## HgZnTe2 (space group P3m1)
PBE0 results
computed minimum direct band gap: 1.435 eV

## Nb4BCTe2 (space group P-3m1)
PBEsol results
ΔEf: -0.52 eV atom⁻¹

## WVO4 (space group Cmmm), (010) in-plane biaxial strain of -0.5%
PBE results
atomic volume: 10.8 A^3/atom

## InGa2AlSe6 (space group R3)
PBEsol results
atomic volume: 22.1 A^3/atom